First-principles data

HfSH<sub>2</sub> (space group #160) by r²SCAN -> elastic modulus C<sub>44</sub> 68.99 GPa, Poisson's ratio (Hill) 0.228, isotropic aggregate V<sub>P</sub> 5.521 km s⁻¹, isotropic aggregate V<sub>S</sub> 3.276 km s⁻¹, Θ<sub>D</sub> (elastic) 487.5 K
Pb<sub>7</sub>S<sub>2</sub>Se<sub>3</sub>Te<sub>2</sub> (space group #160) by r2SCAN+rVV10 -> cell volume per atom 37.7 Å^3/atom